## C8H10BrNO (space group P-1)
r2SCAN+rVV10 results
conduction-band effective mass: 2.80 m0

## Cs<sub>3</sub>Na<sub>2</sub>NpCl<sub>9</sub> (space group P-3m1)
r2SCAN+rVV10 results
conduction-band effective mass: 11.00 m0

## C12H8F3N3O (space group P-1)
r2SCAN+rVV10 results
conduction-band effective mass: 3.30 m0

## FrFeS<sub>2</sub> (space group C2/c)
r2SCAN+rVV10 results
conduction-band effective mass: 4.70 m0

## UMg2Li3S6 (space group C2/m)
r2SCAN results
conduction-band effective mass: 6.10 m0

## HfFeIrAl (space group F-43m)
r2SCAN results
conduction-band effective mass: 0.65 m0

## NiMnCl<sub>4</sub> (space group P2/m)
r2SCAN+U+rVV10 results
conduction-band effective mass: 5.40 m0

## K5USe5 (space group C2/m)
r2SCAN+rVV10 results
conduction-band effective mass: 4.30 m0

## Rb<sub>2</sub>PtBrCl<sub>3</sub> (space group Amm2)
r2SCAN+rVV10 results
conduction-band effective mass: 0.90 m0

## NaSbO2F2 (space group P21/c)
r2SCAN results
conduction-band effective mass: 0.61 m0

## Na2TlSbS4 (space group P-421c)
r2SCAN+rVV10 results
conduction-band effective mass: 1.60 m0

## SrMg<sub>3</sub>SnN<sub>4</sub> (space group I4<sub>1</sub>/a)
r2SCAN results
conduction-band effective mass: 0.24 m0